Relaxed structures from a DFT study of the reaction Al(CH3)2* → AlCH3* + CH3* (decomposition of an adsorbed fragment; the group's CH3 moves to a surface Ge atom that is three or more bonds from its site, and its Al atom bonds to a surface Ge atom that is two bonds from its site) at the two atoms of one dimer (Ge-Al(CH3)2 and Ge-CH3) on otherwise clean Ge(001)-2×1

They can include metastable forms and reference structures, such as a clean host or a free molecule. Learned potentials proposed many of the starting structures, and made any amorphous part.

A slab (AlC3Ge112H41), relaxed in r2SCAN+rVV10 with the first 64 atoms held:
157
Lattice="16.001 0 0 0 16.001 0 0 0 25" pbc="T T F"
H 2 0.829 6
H 6 0.829 6
H 10.001 0.829 6
H 14.001 0.829 6
H 2 3.171 6
H 6 3.171 6
H 10.001 3.171 6
H 14.001 3.171 6
H 2 4.829 6
H 6 4.829 6
H 10.001 4.829 6
H 14.001 4.829 6
H 2 7.171 6
H 6 7.171 6
H 10.001 7.171 6
H 14.001 7.171 6
H 2 8.83 6
H 6 8.83 6
H 10.001 8.83 6
H 14.001 8.83 6
H 2 11.172 6
H 6 11.172 6
H 10.001 11.172 6
H 14.001 11.172 6
H 2 12.83 6
H 6 12.83 6
H 10.001 12.83 6
H 14.001 12.83 6
H 2 15.172 6
H 6 15.172 6
H 10.001 15.172 6
H 14.001 15.172 6
Ge 2 2 7
Ge 6 2 7
Ge 10.001 2 7
Ge 14.001 2 7
Ge 2 6 7
Ge 6 6 7
Ge 10.001 6 7
Ge 14.001 6 7
Ge 2 10.001 7
Ge 6 10.001 7
Ge 10.001 10.001 7
Ge 14.001 10.001 7
Ge 2 14.001 7
Ge 6 14.001 7
Ge 10.001 14.001 7
Ge 14.001 14.001 7
Ge 0 2 8.414
Ge 4 2 8.414
Ge 8.001 2 8.414
Ge 12.001 2 8.414
Ge 0 6 8.414
Ge 4 6 8.414
Ge 8.001 6 8.414
Ge 12.001 6 8.414
Ge 0 10.001 8.414
Ge 4 10.001 8.414
Ge 8.001 10.001 8.414
Ge 12.001 10.001 8.414
Ge 0 14.001 8.414
Ge 4 14.001 8.414
Ge 8.001 14.001 8.414
Ge 12.001 14.001 8.414
Ge 15.955 0.003 9.816
Ge 4.05 4.003 9.831
Ge 7.975 3.999 9.835
Ge 12.047 4.005 9.841
Ge 15.981 3.998 9.826
Ge 4.003 7.996 9.823
Ge 7.938 8.002 9.826
Ge 12.04 7.99 9.813
Ge 15.963 7.997 9.818
Ge 0.003 12.005 9.819
Ge 4.042 12.006 9.82
Ge 7.955 12.002 9.814
Ge 12.065 12.009 9.81
Ge 4.025 15.999 9.826
Ge 7.946 15.996 9.835
Ge 12.021 15.998 9.828
Ge 1.98 0.002 11.143
Ge 9.995 7.952 11.114
Ge 10.016 12.014 11.095
Ge 2.016 4.011 11.153
Ge 10.008 4.008 11.177
Ge 1.972 7.998 11.164
Ge 2.026 11.984 11.167
Ge 9.984 15.987 11.168
Ge 13.987 0.022 11.318
Ge 6.021 4.019 11.348
Ge 14.022 4.016 11.338
Ge 5.962 7.996 11.324
Ge 13.998 7.975 11.313
Ge 5.999 12.004 11.327
Ge 14.035 12.003 11.302
Ge 5.981 15.999 11.348
Ge 10.054 9.996 12.404
Ge 1.997 1.998 12.525
Ge 2.012 5.994 12.542
Ge 1.997 14.005 12.526
Ge 9.917 13.959 12.548
Ge 9.993 1.991 12.56
Ge 9.993 6.006 12.579
Ge 2.048 9.995 12.557
Ge 14.103 9.998 12.734
Ge 5.979 2.01 12.799
Ge 14.028 2.011 12.797
Ge 5.933 6.022 12.828
Ge 14.01 6.003 12.821
Ge 5.925 9.997 12.768
Ge 5.983 13.994 12.816
Ge 14.064 14.009 12.75
Ge 8.129 9.992 13.87
Ge 11.977 9.919 13.979
Ge 0.11 1.885 14.14
Ge 8.07 1.893 14.14
Ge 3.896 2.142 14.138
Ge 11.938 2.182 14.144
Ge 11.88 5.936 14.126
Ge 3.839 5.958 14.15
Ge 0.105 6.166 14.145
Ge 0.134 9.832 14.145
Ge 3.893 13.869 14.136
Ge 0.112 14.132 14.146
Ge 11.954 14.07 14.063
Ge 8.041 6.11 14.173
Ge 3.875 10.028 14.183
Ge 8.067 14.09 14.185
Ge 3.01 0.006 14.923
Ge 10.913 0.115 14.933
Ge 1.008 4.03 14.903
Ge 1.002 11.981 14.897
Ge 11.046 11.973 14.863
Ge 9.023 4.004 14.968
Ge 11.286 8.002 15.33
Ge 3.184 7.981 15.393
Ge 8.787 8.14 15.436
Ge 8.645 11.954 15.383
Ge 3.381 4.031 15.716
Ge 11.409 4.052 15.739
Ge 3.372 11.981 15.712
Ge 0.617 0.011 15.755
Ge 8.55 0.006 15.762
Ge 0.633 7.997 15.792
Al 7.876 10.019 16.777
H 5.085 7.768 17.108
C 12.055 8.123 17.137
H 13.143 8.117 17.062
C 4.002 7.86 17.187
H 5.498 10.516 17.517
H 11.73 9.043 17.623
H 3.606 6.974 17.685
H 11.731 7.266 17.727
H 3.753 8.742 17.777
C 6.421 10.253 18.043
H 6.229 9.364 18.645
H 6.66 11.087 18.709

A slab (AlC3Ge112H41), relaxed in r2SCAN+rVV10 with the first 64 atoms held:
157
Lattice="16.001 0 0 0 16.001 0 0 0 25" pbc="T T F"
H 2 0.829 6
H 6 0.829 6
H 10.001 0.829 6
H 14.001 0.829 6
H 2 3.171 6
H 6 3.171 6
H 10.001 3.171 6
H 14.001 3.171 6
H 2 4.829 6
H 6 4.829 6
H 10.001 4.829 6
H 14.001 4.829 6
H 2 7.171 6
H 6 7.171 6
H 10.001 7.171 6
H 14.001 7.171 6
H 2 8.83 6
H 6 8.83 6
H 10.001 8.83 6
H 14.001 8.83 6
H 2 11.172 6
H 6 11.172 6
H 10.001 11.172 6
H 14.001 11.172 6
H 2 12.83 6
H 6 12.83 6
H 10.001 12.83 6
H 14.001 12.83 6
H 2 15.172 6
H 6 15.172 6
H 10.001 15.172 6
H 14.001 15.172 6
Ge 2 2 7
Ge 6 2 7
Ge 10.001 2 7
Ge 14.001 2 7
Ge 2 6 7
Ge 6 6 7
Ge 10.001 6 7
Ge 14.001 6 7
Ge 2 10.001 7
Ge 6 10.001 7
Ge 10.001 10.001 7
Ge 14.001 10.001 7
Ge 2 14.001 7
Ge 6 14.001 7
Ge 10.001 14.001 7
Ge 14.001 14.001 7
Ge 0 2 8.414
Ge 4 2 8.414
Ge 8.001 2 8.414
Ge 12.001 2 8.414
Ge 0 6 8.414
Ge 4 6 8.414
Ge 8.001 6 8.414
Ge 12.001 6 8.414
Ge 0 10.001 8.414
Ge 4 10.001 8.414
Ge 8.001 10.001 8.414
Ge 12.001 10.001 8.414
Ge 0 14.001 8.414
Ge 4 14.001 8.414
Ge 8.001 14.001 8.414
Ge 12.001 14.001 8.414
Ge 7.943 -0.001 9.83
Ge 15.936 0.001 9.822
Ge 4.065 4.003 9.829
Ge 7.986 3.999 9.826
Ge 12.045 4.004 9.836
Ge 15.979 4.001 9.829
Ge 4.013 7.995 9.819
Ge 7.954 7.999 9.82
Ge 12.028 7.99 9.811
Ge 15.943 7.998 9.82
Ge 4.059 12.007 9.817
Ge 7.984 12.004 9.817
Ge 12.061 12.008 9.812
Ge 15.989 12.003 9.822
Ge 4.023 15.998 9.835
Ge 12 15.998 9.83
Ge 1.967 0.004 11.141
Ge 2.029 4.003 11.145
Ge 1.971 8 11.143
Ge 9.994 7.973 11.127
Ge 2.032 12.006 11.143
Ge 10.031 12.016 11.124
Ge 10.01 4.01 11.172
Ge 9.962 15.979 11.175
Ge 13.965 0.008 11.323
Ge 6.037 4.002 11.341
Ge 14.018 4.007 11.337
Ge 5.976 7.995 11.309
Ge 13.98 7.989 11.322
Ge 6.021 12.018 11.316
Ge 14.026 12.003 11.314
Ge 5.985 15.99 11.352
Ge 10.1 9.995 12.429
Ge 1.996 2.002 12.533
Ge 9.992 1.994 12.544
Ge 1.993 6.003 12.537
Ge 2.015 10.003 12.528
Ge 1.989 14.007 12.532
Ge 10.003 6.008 12.563
Ge 9.937 13.975 12.561
Ge 5.999 10.001 12.736
Ge 6.002 2.001 12.805
Ge 13.993 2.002 12.795
Ge 5.996 6.016 12.802
Ge 13.973 6.001 12.807
Ge 14.023 10.001 12.761
Ge 6.02 13.988 12.829
Ge 13.996 14.003 12.772
Ge 8.177 9.998 13.875
Ge 11.919 9.992 14.047
Ge 0.082 1.877 14.127
Ge 8.089 1.867 14.149
Ge 3.908 2.134 14.132
Ge 11.906 2.142 14.142
Ge 3.907 5.878 14.133
Ge 11.869 5.924 14.131
Ge 0.073 6.136 14.128
Ge 0.095 9.874 14.115
Ge 3.931 10.139 14.122
Ge 3.905 13.878 14.12
Ge 11.892 13.954 14.085
Ge 0.071 14.139 14.127
Ge 8.078 6.105 14.173
Ge 8.103 14.031 14.21
Ge 3.006 0.003 14.916
Ge 10.959 0.036 14.939
Ge 0.979 4.009 14.916
Ge 3.017 8.013 14.913
Ge 0.976 12.008 14.899
Ge 9.028 3.983 14.965
Ge 11.314 7.999 15.323
Ge 11.219 11.949 15.348
Ge 8.716 11.918 15.422
Ge 8.816 8.114 15.452
Ge 0.613 0.006 15.742
Ge 3.37 4.005 15.744
Ge 11.415 4.027 15.734
Ge 0.626 8.009 15.736
Ge 3.36 12.013 15.725
Ge 8.59 15.978 15.758
Al 7.71 9.993 16.638
H 5.353 9.129 16.944
H 13.113 8.186 17.121
H 13.063 11.904 17.114
C 12.036 8.019 17.157
C 11.978 12.007 17.165
C 5.98 9.819 17.518
H 11.839 7.056 17.629
H 5.447 10.764 17.623
H 11.728 12.96 17.632
H 11.564 8.808 17.742
H 11.566 11.196 17.765
H 6.111 9.383 18.513

A slab (AlC3Ge112H41), relaxed in r2SCAN+rVV10 with the first 64 atoms held:
157
Lattice="16.001 0 0 0 16.001 0 0 0 25" pbc="T T F"
H 2 0.829 6
H 6 0.829 6
H 10.001 0.829 6
H 14.001 0.829 6
H 2 3.171 6
H 6 3.171 6
H 10.001 3.171 6
H 14.001 3.171 6
H 2 4.829 6
H 6 4.829 6
H 10.001 4.829 6
H 14.001 4.829 6
H 2 7.171 6
H 6 7.171 6
H 10.001 7.171 6
H 14.001 7.171 6
H 2 8.83 6
H 6 8.83 6
H 10.001 8.83 6
H 14.001 8.83 6
H 2 11.172 6
H 6 11.172 6
H 10.001 11.172 6
H 14.001 11.172 6
H 2 12.83 6
H 6 12.83 6
H 10.001 12.83 6
H 14.001 12.83 6
H 2 15.172 6
H 6 15.172 6
H 10.001 15.172 6
H 14.001 15.172 6
Ge 2 2 7
Ge 6 2 7
Ge 10.001 2 7
Ge 14.001 2 7
Ge 2 6 7
Ge 6 6 7
Ge 10.001 6 7
Ge 14.001 6 7
Ge 2 10.001 7
Ge 6 10.001 7
Ge 10.001 10.001 7
Ge 14.001 10.001 7
Ge 2 14.001 7
Ge 6 14.001 7
Ge 10.001 14.001 7
Ge 14.001 14.001 7
Ge 0 2 8.414
Ge 4 2 8.414
Ge 8.001 2 8.414
Ge 12.001 2 8.414
Ge 0 6 8.414
Ge 4 6 8.414
Ge 8.001 6 8.414
Ge 12.001 6 8.414
Ge 0 10.001 8.414
Ge 4 10.001 8.414
Ge 8.001 10.001 8.414
Ge 12.001 10.001 8.414
Ge 0 14.001 8.414
Ge 4 14.001 8.414
Ge 8.001 14.001 8.414
Ge 12.001 14.001 8.414
Ge 7.943 -0.001 9.83
Ge 15.935 0.001 9.821
Ge 4.065 4.003 9.829
Ge 7.986 3.999 9.825
Ge 12.045 4.004 9.836
Ge 15.978 4.001 9.829
Ge 4.013 7.996 9.819
Ge 7.954 8 9.82
Ge 12.029 7.99 9.81
Ge 15.944 7.998 9.82
Ge 4.058 12.007 9.817
Ge 7.984 12.004 9.817
Ge 12.061 12.008 9.811
Ge 15.989 12.002 9.823
Ge 4.024 15.998 9.835
Ge 12 15.998 9.83
Ge 1.966 0.002 11.14
Ge 2.029 4.002 11.144
Ge 1.971 8.001 11.144
Ge 9.994 7.973 11.126
Ge 2.032 12.003 11.144
Ge 10.032 12.016 11.124
Ge 10.009 4.01 11.173
Ge 9.961 15.979 11.175
Ge 13.965 0.007 11.322
Ge 6.037 4.003 11.341
Ge 14.017 4.007 11.337
Ge 5.976 7.995 11.309
Ge 13.98 7.988 11.321
Ge 6.021 12.018 11.316
Ge 14.026 12.003 11.314
Ge 5.986 15.99 11.353
Ge 10.102 9.995 12.429
Ge 1.997 2 12.531
Ge 9.993 1.994 12.545
Ge 1.994 6.002 12.535
Ge 2.016 10.002 12.533
Ge 1.988 14.004 12.531
Ge 10.002 6.008 12.562
Ge 9.937 13.975 12.56
Ge 5.999 10.002 12.736
Ge 6.004 2.001 12.805
Ge 13.993 2.002 12.794
Ge 5.997 6.017 12.801
Ge 13.973 6.001 12.806
Ge 14.023 10 12.761
Ge 6.021 13.988 12.831
Ge 13.996 14.004 12.771
Ge 8.178 10.002 13.874
Ge 11.922 9.992 14.05
Ge 0.083 1.878 14.125
Ge 8.091 1.866 14.15
Ge 3.909 2.136 14.13
Ge 11.908 2.141 14.143
Ge 3.906 5.88 14.131
Ge 11.869 5.924 14.13
Ge 0.074 6.137 14.125
Ge 0.094 9.873 14.116
Ge 3.934 10.141 14.127
Ge 3.905 13.881 14.119
Ge 11.892 13.955 14.084
Ge 0.071 14.139 14.127
Ge 8.077 6.105 14.175
Ge 8.105 14.029 14.213
Ge 3.006 0.006 14.913
Ge 10.959 0.036 14.939
Ge 0.98 4.01 14.912
Ge 3.019 8.016 14.916
Ge 0.972 12.008 14.902
Ge 9.03 3.983 14.965
Ge 11.313 7.998 15.324
Ge 11.22 11.95 15.347
Ge 8.814 8.118 15.448
Ge 8.718 11.915 15.426
Ge 0.614 0.009 15.739
Ge 3.37 4.007 15.742
Ge 11.416 4.027 15.734
Ge 0.625 8.008 15.735
Ge 3.357 12.017 15.726
Ge 8.59 15.978 15.759
Al 7.713 9.992 16.649
H 13.116 8.106 17.124
H 13.077 12.02 17.097
C 12.031 8.003 17.158
H 5.407 9.045 17.178
C 11.989 12.022 17.159
H 5.428 10.784 17.534
H 11.777 7.06 17.642
C 6.01 9.862 17.585
H 11.606 8.826 17.731
H 11.659 11.16 17.738
H 11.657 12.934 17.655
H 6.193 9.636 18.64

A slab (AlC3Ge112H43), relaxed in r2SCAN+rVV10 with the first 64 atoms held:
159
Lattice="16.001 0 0 0 16.001 0 0 0 25" pbc="T T F"
H 2 0.829 6
H 6 0.829 6
H 10.001 0.829 6
H 14.001 0.829 6
H 2 3.171 6
H 6 3.171 6
H 10.001 3.171 6
H 14.001 3.171 6
H 2 4.829 6
H 6 4.829 6
H 10.001 4.829 6
H 14.001 4.829 6
H 2 7.171 6
H 6 7.171 6
H 10.001 7.171 6
H 14.001 7.171 6
H 2 8.83 6
H 6 8.83 6
H 10.001 8.83 6
H 14.001 8.83 6
H 2 11.172 6
H 6 11.172 6
H 10.001 11.172 6
H 14.001 11.172 6
H 2 12.83 6
H 6 12.83 6
H 10.001 12.83 6
H 14.001 12.83 6
H 2 15.172 6
H 6 15.172 6
H 10.001 15.172 6
H 14.001 15.172 6
Ge 2 2 7
Ge 6 2 7
Ge 10.001 2 7
Ge 14.001 2 7
Ge 2 6 7
Ge 6 6 7
Ge 10.001 6 7
Ge 14.001 6 7
Ge 2 10.001 7
Ge 6 10.001 7
Ge 10.001 10.001 7
Ge 14.001 10.001 7
Ge 2 14.001 7
Ge 6 14.001 7
Ge 10.001 14.001 7
Ge 14.001 14.001 7
Ge 0 2 8.414
Ge 4 2 8.414
Ge 8.001 2 8.414
Ge 12.001 2 8.414
Ge 0 6 8.414
Ge 4 6 8.414
Ge 8.001 6 8.414
Ge 12.001 6 8.414
Ge 0 10.001 8.414
Ge 4 10.001 8.414
Ge 8.001 10.001 8.414
Ge 12.001 10.001 8.414
Ge 0 14.001 8.414
Ge 4 14.001 8.414
Ge 8.001 14.001 8.414
Ge 12.001 14.001 8.414
Ge 15.941 0 9.821
Ge 4.066 4.002 9.83
Ge 7.98 4 9.824
Ge 12.033 4.005 9.834
Ge 15.979 4.001 9.83
Ge 4.018 7.995 9.82
Ge 7.957 7.999 9.821
Ge 12.031 7.992 9.808
Ge 15.95 7.999 9.819
Ge 4.058 12.007 9.817
Ge 7.983 12.005 9.817
Ge 12.057 12.008 9.813
Ge 15.987 12.003 9.824
Ge 4.029 15.998 9.836
Ge 7.948 15.999 9.832
Ge 12 15.996 9.83
Ge 1.971 0.005 11.141
Ge 2.029 4.003 11.145
Ge 1.976 8.002 11.144
Ge 10.002 7.972 11.124
Ge 2.032 12.006 11.143
Ge 10.028 12.023 11.128
Ge 10 4.016 11.173
Ge 9.969 15.989 11.179
Ge 13.967 0.001 11.318
Ge 6.033 4 11.345
Ge 14.008 4.006 11.328
Ge 5.979 7.988 11.312
Ge 13.984 7.994 11.314
Ge 6.02 12.017 11.315
Ge 14.021 12.004 11.317
Ge 5.99 15.995 11.356
Ge 10.089 9.996 12.421
Ge 1.997 2.003 12.534
Ge 9.954 1.999 12.53
Ge 1.997 6.004 12.537
Ge 2.015 10.004 12.531
Ge 1.99 14.008 12.531
Ge 9.973 6.02 12.552
Ge 9.937 13.983 12.568
Ge 5.998 9.999 12.732
Ge 6.02 1.998 12.815
Ge 14.004 1.998 12.78
Ge 6.01 6.013 12.808
Ge 13.99 6.003 12.792
Ge 14.024 10 12.762
Ge 6.019 13.987 12.828
Ge 13.996 14.003 12.78
Ge 8.172 9.993 13.876
Ge 11.911 9.984 14.034
Ge 0.084 1.872 14.131
Ge 8.116 1.921 14.146
Ge 11.893 2.037 14.083
Ge 3.914 2.131 14.126
Ge 3.914 5.874 14.13
Ge 11.872 6.013 14.083
Ge 0.079 6.134 14.129
Ge 0.094 9.87 14.117
Ge 3.934 10.136 14.122
Ge 3.906 13.878 14.121
Ge 11.891 13.948 14.103
Ge 0.076 14.137 14.129
Ge 8.103 6.046 14.153
Ge 8.099 14.025 14.217
Ge 3.01 0.004 14.917
Ge 0.98 4.004 14.917
Ge 3.022 8.008 14.912
Ge 0.976 12.004 14.901
Ge 10.9 15.994 14.974
Ge 11.194 4.02 15.34
Ge 11.265 8.028 15.339
Ge 11.195 11.933 15.32
Ge 8.693 3.985 15.373
Ge 8.765 8.088 15.436
Ge 8.697 11.909 15.434
Ge 0.617 0.002 15.745
Ge 3.371 4.001 15.738
Ge 0.629 8.008 15.738
Ge 3.361 12.01 15.724
Ge 8.534 15.999 15.742
Al 7.712 9.976 16.649
H 11.797 11.939 16.739
H 11.77 3.99 16.769
H 13.106 8.036 17.1
H 5.387 9.065 17.107
C 8.066 3.997 17.238
C 12.017 8.058 17.157
H 6.976 3.991 17.255
C 6 9.844 17.571
H 5.435 10.778 17.569
H 8.43 4.893 17.74
H 11.668 7.189 17.714
H 11.701 8.966 17.671
H 8.439 3.113 17.754
H 6.167 9.549 18.611

A slab (AlC3Ge112H41), relaxed in r2SCAN+rVV10 with the first 64 atoms held:
157
Lattice="16.001 0 0 0 16.001 0 0 0 25" pbc="T T F"
H 2 0.829 6
H 6 0.829 6
H 10.001 0.829 6
H 14.001 0.829 6
H 2 3.171 6
H 6 3.171 6
H 10.001 3.171 6
H 14.001 3.171 6
H 2 4.829 6
H 6 4.829 6
H 10.001 4.829 6
H 14.001 4.829 6
H 2 7.171 6
H 6 7.171 6
H 10.001 7.171 6
H 14.001 7.171 6
H 2 8.83 6
H 6 8.83 6
H 10.001 8.83 6
H 14.001 8.83 6
H 2 11.172 6
H 6 11.172 6
H 10.001 11.172 6
H 14.001 11.172 6
H 2 12.83 6
H 6 12.83 6
H 10.001 12.83 6
H 14.001 12.83 6
H 2 15.172 6
H 6 15.172 6
H 10.001 15.172 6
H 14.001 15.172 6
Ge 2 2 7
Ge 6 2 7
Ge 10.001 2 7
Ge 14.001 2 7
Ge 2 6 7
Ge 6 6 7
Ge 10.001 6 7
Ge 14.001 6 7
Ge 2 10.001 7
Ge 6 10.001 7
Ge 10.001 10.001 7
Ge 14.001 10.001 7
Ge 2 14.001 7
Ge 6 14.001 7
Ge 10.001 14.001 7
Ge 14.001 14.001 7
Ge 0 2 8.414
Ge 4 2 8.414
Ge 8.001 2 8.414
Ge 12.001 2 8.414
Ge 0 6 8.414
Ge 4 6 8.414
Ge 8.001 6 8.414
Ge 12.001 6 8.414
Ge 0 10.001 8.414
Ge 4 10.001 8.414
Ge 8.001 10.001 8.414
Ge 12.001 10.001 8.414
Ge 0 14.001 8.414
Ge 4 14.001 8.414
Ge 8.001 14.001 8.414
Ge 12.001 14.001 8.414
Ge 7.95 -0.001 9.833
Ge 15.94 0 9.82
Ge 4.066 4.002 9.83
Ge 7.98 4 9.826
Ge 12.034 4.004 9.835
Ge 15.98 4.001 9.829
Ge 4.016 7.995 9.817
Ge 7.958 7.998 9.823
Ge 12.03 7.992 9.809
Ge 15.95 7.999 9.818
Ge 4.058 12.007 9.817
Ge 7.982 12.005 9.819
Ge 12.057 12.009 9.814
Ge 15.988 12.003 9.823
Ge 4.028 15.998 9.834
Ge 11.997 15.996 9.832
Ge 1.971 0.003 11.139
Ge 2.03 4.002 11.145
Ge 1.976 8.001 11.143
Ge 10.005 7.97 11.133
Ge 2.031 12.005 11.143
Ge 10.028 12.026 11.13
Ge 10.002 4.011 11.175
Ge 9.969 15.985 11.188
Ge 13.967 0.001 11.316
Ge 6.032 4 11.346
Ge 14.011 4.007 11.326
Ge 5.975 7.988 11.308
Ge 13.985 7.995 11.312
Ge 6.018 12.018 11.317
Ge 14.023 12.005 11.316
Ge 5.987 15.994 11.352
Ge 10.084 10.003 12.426
Ge 1.997 2 12.533
Ge 9.943 2.003 12.543
Ge 1.996 6.003 12.536
Ge 2.015 10.003 12.53
Ge 1.989 14.007 12.53
Ge 9.966 6.008 12.562
Ge 9.925 13.974 12.584
Ge 5.993 9.997 12.729
Ge 6.014 1.996 12.813
Ge 14.006 2 12.778
Ge 6.006 6.017 12.805
Ge 13.993 6.004 12.789
Ge 14.026 10.001 12.759
Ge 6.015 13.991 12.829
Ge 14 14.004 12.777
Ge 8.162 9.987 13.877
Ge 11.92 9.994 14.038
Ge 0.084 1.873 14.129
Ge 3.912 2.132 14.127
Ge 11.904 2.056 14.092
Ge 3.913 5.877 14.128
Ge 11.882 6.008 14.088
Ge 0.08 6.137 14.128
Ge 0.095 9.871 14.115
Ge 3.932 10.137 14.122
Ge 3.903 13.88 14.119
Ge 11.903 13.944 14.108
Ge 0.076 14.139 14.127
Ge 8.101 1.912 14.151
Ge 8.092 6.051 14.159
Ge 8.084 14.036 14.228
Ge 3.007 0.006 14.917
Ge 0.978 4.006 14.914
Ge 3.021 8.011 14.913
Ge 0.974 12.006 14.901
Ge 10.915 0 14.952
Ge 11.266 8.031 15.328
Ge 11.191 11.94 15.341
Ge 8.666 3.983 15.372
Ge 11.191 4.025 15.369
Ge 8.766 8.089 15.44
Ge 8.678 11.91 15.433
Ge 0.614 0.004 15.745
Ge 8.547 0 15.749
Ge 3.368 4.004 15.736
Ge 0.627 8.01 15.738
Ge 3.359 12.012 15.723
Al 7.697 9.974 16.646
H 13.108 8.04 17.088
C 12.019 8.063 17.146
H 5.372 9.056 17.109
H 6.905 3.991 17.201
C 7.996 3.995 17.221
C 5.989 9.83 17.575
H 5.426 10.765 17.583
H 8.349 3.109 17.747
H 8.344 4.891 17.735
H 11.669 7.196 17.705
H 11.704 8.975 17.655
H 6.162 9.527 18.612
